Compound; Space group; Method; Result
hexagonal Ag3 Gd3 Ge2 Si1; P-62m; r²SCAN; (ρλ)_max (worst transport axis) 303 ×10⁻¹⁶ Ω m²
trigonal F6 Mg1 Mn1 Sn1; P312; r2SCAN+U; "modulus of the Mn atomic spin moment with SO coupling 4.26 μ_B; net spin magnetic moment including spin–orbit interaction 5.00 μB per formula unit"
monoclinic Ba5 La1 Se6; C2/m; r2SCAN+rVV10; "C44 37.0 GPa; C55 36.9 GPa; C66 26.9 GPa; C15 -13.8 GPa; C25 14.5 GPa; C35 0.2 GPa"
rhombohedral Al3 Cs2 F12 Rb1; R-3m; r2SCAN shifted to the HSE06 gap; "long-wavelength refractive index 1.43; high-frequency dielectric constant 2.05; refractive index at 589 nm 1.44; zero-frequency electronic birefringence Δn(0) 0.000; birefringence at a wavelength of 589 nm 0.000; Abbe no. 110"
monoclinic Ta1 Te6 Zr2; C2/m; r2SCAN+rVV10; "interband ε_2 at 3 eV 6.1; interband ε_2 at 5 eV 11"
Ag2CuBr2Cl; Cmc21; r2SCAN+rVV10; "m_e* (DOS) 0.34 mₑ; 300 K effective density of conduction-band states N_C 4.9e+18 cm⁻³; energy distance from the lowest conduction band to the next 1.85 eV; m_h* 4.0 mₑ; valence band DOS mass 6.8 mₑ; 300 K effective density of valence-band states N_V 4.4e+20 cm⁻³"
tetragonal Ag3 Al1 Zn12; P4/mmm; r²SCAN; "real permittivity ε′ at 633 nm -32; absorptive part ε_2 of the complex permittivity for 633 nm light 13"
orthorhombic Cl4 In3 Li1; Pmn21; r2SCAN+rVV10; V/N 26.3 A^3/atom
orthorhombic Ir1 Np1 Sn1; Amm2; r²SCAN; formation energy -0.76 eV per atom
Ti2CrIn; P4/mmm; r²SCAN; "interband ε_2 at 0.5 eV 32; interband ε_2 at 0.75 eV 27; interband ε_2 at 1 eV 23; interband ε_2 at 1.25 eV 23; interband ε_2 at 1.5 eV 25; interband ε_2 at 2 eV 25"
Zn7O2(AsO6)(AsO4); Imma; r²SCAN; electron effective mass 0.28 mₑ
trigonal Cl6 In1 Li1 Pb1; P-31c; r2SCAN+rVV10; ΔE(VB1–VB2) 0.36 eV